Compound & Case & Functional & Average distance between the defect C atom and 3 neighboring C atoms [Å] & ⟨d(N–Si)⟩ over 3 Si neighbors of the defect N [Å] \\
\hline
4H-SiC & defect pair of substitutional nitrogen on the carbon site and carbon on the silicon site (N$_{C}$–C$_{Si}$), 4H structure, net charge -1, Cs-symmetric geometry & HSE06 at r2SCAN's lattice & 1.601 & 1.768 \\